Simulation summary

With RPBE, we obtain for intragranular diffusion of Sn in bulk Ru (remark: the same calculation in r2SCAN missed its lab check) a ΔE$_{sub}$ of Sn relative to the most stable Sn state there of 0.00 eV and a relative stability of the Sn_Ru–V_Ru pair (energy above the most stable Sn state there) of 2.10 eV.